| crystal | space group | functional | calculated smallest direct gap [eV] | expt. |
|---|---|---|---|---|
| barium oxide | P6₃/mmc, No. 194 | HSE06 | 3.492 | BaO (NaCl type, Fm-3m): smallest direct gap = 3.98 eV (single crystal, 2 K, direct gap at X point) |